r2SCAN meta-GGA predicts that a (100)-oriented BaCu2Sb2 surface (space group P4/nmm) (thickness t = 4.6 Å) has a calculated bandgap of 0.00 eV.

TASK predicts that Be substituting for Mg in MgC2 (space group P42/mnm) (25% Be) (remark: doubtful: the cell's symmetry or starting geometry may have kept it from a lower structure) has a calculated maximum gap around the Fermi energy of 2.974 eV and a calculated occupied-unoccupied gap of 2.974 eV.

HSE06 hybrid DFT gives tellurium replacing iodine (site 1 of 4) in Rb2FeI4 (space group P21) (1/16 substitution) a calculated maximum gap around the Fermi energy of 2.345 eV, a calculated occupied-unoccupied gap of 2.345 eV, a total spin magnetic moment of the cell of 17 Bohr magnetons and a maximum spin magnetic moment on a single atom of 3.822 Bohr magnetons.

r2SCAN meta-GGA predicts that neutral antisite potassium on the rubidium sublattice in RbKLi2Se2 (space group P4mm) (48-atom cell, chemical potentials of the pure elements) has a defect formation energy of -0.08 eV.

HSE03 predicts that the (001) surface of V3Ru (space group Cmcm) (6.3 Å film) (remark: doubtful: it includes the strain energy of another functional's geometry) has a surface energy σ of 3.24 J/m^2.

PBEsol+D3(BJ) gives a sheet of BiSb5SeTe8 (space group Cm) (1 layer) (remark: doubtful) a VBM depth below vacuum of 4.97 eV.

SCAN+rVV10 gives a (100) slab of Mg4Pt2Ga3 (about 14 Å thick, orientation given in the ordered crystal's axes, with aluminum in place of the outermost magnesium) a density of states within about 0.2 eV of the Fermi energy of 0.325 states/eV per atom.

rev-vdW-DF2 predicts that the neutral tantalum vacancy (11-fold site) in Ta5Al3 (space group Fmmm) (calculated in a cell of 32 atoms) has a density of states within about 0.4 eV of the Fermi energy of 0.567 states/eV per atom.